Calculated properties

With r2SCAN + spin-orbit coupling, we obtain for Ag2BaGeS3Se (space group Cm, no. 8) a r2SCAN band gap with spin-orbit coupling of 0.85 eV. Calculations on Ag6ClFSe2 (space group R3, no. 146) with DFT (r2SCAN) yield an electric field gradient (EFG) V_zz at chlorine nuclei of -4.10 ×10²¹ V/m², an EFG asymmetry parameter η at the Cl site of 0.00, a Cl quadrupolar coupling magnitude of 8.11 MHz, a highest Cl NQR frequency of 4.05 MHz, an electric field gradient (EFG) V_zz at fluorine nuclei of 4.99 ×10²¹ V/m² and an EFG asymmetry parameter η at the F site of 0.00.